Computed values

compound  symmetry  theory  result
CeNi  Cmcm  r²SCAN  absorptive part of the interband relative permittivity at 0.5 eV 51; absorptive part of the interband relative permittivity at 0.75 eV 45; absorptive part of the interband relative permittivity at 1 eV 31; absorptive part of the interband relative permittivity at 1.25 eV 28; absorptive part of the interband relative permittivity at 1.5 eV 27; absorptive part of the interband relative permittivity at 2 eV 23
CoPd2Te6  C2/m  r²SCAN+rVV10  absorptive part of the interband relative permittivity at 3 eV 11; absorptive part of the interband relative permittivity at 5 eV 4.5
AsB₂Mg₂Rh₅  P4/mbm  r²SCAN  absorptive part of the interband relative permittivity at 0.5 eV 47; absorptive part of the interband relative permittivity at 0.75 eV 33; absorptive part of the interband relative permittivity at 1 eV 34; absorptive part of the interband relative permittivity at 1.25 eV 27; absorptive part of the interband relative permittivity at 1.5 eV 20; absorptive part of the interband relative permittivity at 2 eV 19
BaPtZn₄  Pmma  r²SCAN  absorptive part of the interband relative permittivity at 0.5 eV 84; absorptive part of the interband relative permittivity at 0.75 eV 46; absorptive part of the interband relative permittivity at 1 eV 39; absorptive part of the interband relative permittivity at 1.25 eV 28; absorptive part of the interband relative permittivity at 1.5 eV 18; absorptive part of the interband relative permittivity at 2 eV 10
Sr8Pt2In  C2/m  r²SCAN  absorptive part of the interband relative permittivity at 3 eV 5.1; absorptive part of the interband relative permittivity at 5 eV 3.4
AgHfSi  P6̄m2  r²SCAN  absorptive part of the interband relative permittivity at 0.5 eV 22; absorptive part of the interband relative permittivity at 0.75 eV 24; absorptive part of the interband relative permittivity at 1 eV 29; absorptive part of the interband relative permittivity at 1.25 eV 38; absorptive part of the interband relative permittivity at 1.5 eV 36; absorptive part of the interband relative permittivity at 2 eV 22
Ir₅RuV₂  Amm2  r²SCAN  absorptive part of the interband relative permittivity at 3 eV 36; absorptive part of the interband relative permittivity at 5 eV 11
CaCu8Zn3  P3m1  r²SCAN  absorptive part of the interband relative permittivity at 3 eV 9.0; absorptive part of the interband relative permittivity at 5 eV 5.0
La5YGa6  Cmmm  r²SCAN  absorptive part of the interband relative permittivity at 0.5 eV 11; absorptive part of the interband relative permittivity at 0.75 eV 27; absorptive part of the interband relative permittivity at 1 eV 44; absorptive part of the interband relative permittivity at 1.25 eV 50; absorptive part of the interband relative permittivity at 1.5 eV 40; absorptive part of the interband relative permittivity at 2 eV 24
V4As3  C2/m  r²SCAN  absorptive part of the interband relative permittivity at 0.5 eV 41; absorptive part of the interband relative permittivity at 0.75 eV 33; absorptive part of the interband relative permittivity at 1 eV 27; absorptive part of the interband relative permittivity at 1.25 eV 25; absorptive part of the interband relative permittivity at 1.5 eV 22; absorptive part of the interband relative permittivity at 2 eV 18
YPtSn3  I4mm  r²SCAN  absorptive part of the interband relative permittivity at 3 eV 19; absorptive part of the interband relative permittivity at 5 eV 6.6
SrCaPd2In4  Amm2  r²SCAN  absorptive part of the interband relative permittivity at 3 eV 12; absorptive part of the interband relative permittivity at 5 eV 4.1